DFT results

Compound	Symmetry	Theory	Density of states N(E) averaged over approximately EF ± 0.2 eV [states/eV per atom]
tetragonal CaHgSi2Zn	No. 119	HSE	0.163
trigonal Al2Ga2SSe5	No. 164	r2SCAN+D3(BJ)	0.088
tetragonal CaReSb2	No. 129	GGA-PBEsol	0.666
La2Fe2CSi2	C2/m	r²SCAN	0.433